{"compound": "amorphous SiO2 surface with an OH density of 4.1 nm⁻²", "system": "reaction O-H* + Ru(cymene)(chd) → O-Ru(cymene)(chd·H)* (Ru(cymene)(chd) = (1,3-cyclohexadiene)(p-cymene)ruthenium) at a full inhibitor layer of (dimethylamino)trimethylsilane (bound by SiMe3(NMe2) + H* → SiC3H9* + C2H7N; 2.8 per nm²), 10 Pa gas pressure, 1.45 nm² cell", "method": "transition-state theory on r2SCAN+rVV10", "remark": "not checked against measurements; a spectator ligand has slipped on or left its metal; one patch of a glass that a learned potential made; the product can fall back, so it assumes a further step that takes 1 s; the slab has a lower form; with estimated vibrations", "lg(r_net / s⁻¹) per site, competing pathways excluded, T = 150 °C": -34.3, "lg(r_net / s⁻¹) per site, competing pathways excluded, T = 250 °C": -30.9, "lg(r_net / s⁻¹) per site, competing pathways excluded, T = 350 °C": -28.5}